According to HSE12, monoclinic Sn₄Cu₃ (space group No. 12) has a DOS within ~0.2 eV of EF of 0.296 states/eV per atom.

According to PBEsol, hexagonal MoP (space group No. 187) ((112̄0)-plane biaxial strain: +1.5%) has a DOS within ~0.2 eV of EF of 0.392 states/eV per atom, an average Fermi velocity of 6.207 10⁵ m/s, a strain energy Es of 9.394 meV atom⁻¹ and an average in-plane stress (σxx + σyy)/2 (tensile > 0) of 7.050 GPa.

According to PET-OMat-S+D3(BJ) (machine-learned potential), Mg2CdZnS4 (space group P-42m) has a V/N of 22.2 Å3/atom.

At the r2SCAN level, rhombohedral Cd₂Pb₂S₃Se (space group No. 166) shows an a-axis length of 4.061 Å, a lattice parameter c of 40.16 Å, a density of 7.072 g/cm3 and an average nearest-neighbor distance ⟨dNN⟩ of 2.849 Å.

At the vdW-DF-cx level, rhombohedral Mo₆W (space group No. 166) shows a DOS within ~0.2 eV of EF of 0.600 states/eV per atom.

At the PBEsol level, rhombohedral SnLa₂N (space group No. 166) shows a formation energy of -1.03 eV per atom.

At the PBEsol level, tetragonal NiCoIr₁₀ (space group No. 139) shows a DOS within ~0.4 eV of EF of 1.077 states/eV per atom, a spin polarization near the Fermi level of -9.46 % and a maximum site-projected spin moment of 1.350 μB.

According to SevenNet-0 (machine-learned potential), Al2GeSe (space group I-42d) has a Hill-averaged shear modulus GH of 17.23 GPa, an E_VRH of 46.18 GPa, an elastic stiffness c11 of 66.62 GPa, an elastic stiffness c12 of 45.97 GPa, an elastic stiffness c13 of 38.57 GPa and an elastic stiffness c33 of 57.79 GPa.

According to PBEsol, β-Sn (space group No. 141) ([001] axis strained by +1%, remaining dimensions unchanged) has a DOS within ~0.2 eV of EF of 0.472 states/eV per atom, an average Fermi velocity of 12.62 10⁵ m/s, a strain energy Es of 0.720 meV atom⁻¹ and an axial stress under uniaxial loading (tensile positive) of 0.888 GPa.

At the BEEF-vdW level, rhombohedral Pb₄GeCSn₂ (space group No. 160) shows a formation energy of 0.58 eV per atom.

According to r²SCAN+D3(BJ)-ATM, orthorhombic Rb₂P₃N₃ (space group No. 69) has an average electron effective mass of 0.24 m₀.

At the MACE-MPA-0 (machine-learned potential) level, tetragonal Zn₂RuLa₃ (space group No. 123) ((001)-plane biaxial strain: -0.8%) (remark: without LO-TO splitting) shows a highest phonon wavenumber at q = 0 (without LO–TO splitting) of 109 1/cm.

According to SCAN, NiPd2Sn (space group P4/mmm) has a DOS within ~0.4 eV of EF of 0.606 states/eV per atom.

At the r2SCAN level, rhombohedral Zn₂Hg₂CaS₅ (space group No. 160) shows an average electron effective mass of 0.16 m₀.

According to PBEsol, tetragonal Mo₄CrNb₃ (space group No. 123) has a bulk modulus of 239 GPa.

According to r2SCAN, CuSi2 (space group Fm-3m) has a calculated energy gap of 0.00 eV.